chlorine substituting for oxygen in amorphous gallium zinc oxide with Ga:Zn = 1:2, at an O site originally bonded to Ga at 1.86 Å, Ga at 1.88 Å, Zn at 1.96 Å | HISS (remark: a learned potential made the glass; not checked against measurements; one site in one model; includes a lasting rearrangement of the glass) | O vacancy filling energy relative to ½Cl<sub>2</sub> (q = 0 empty, q = +1 filled, E<sub>F</sub> at the CBM, negative if exothermic) -1.61 eV | O vacancy filling energy relative to ½Cl<sub>2</sub> (q = +2 empty, q = +1 filled, E<sub>F</sub> at the CBM, negative if exothermic) -3.35 eV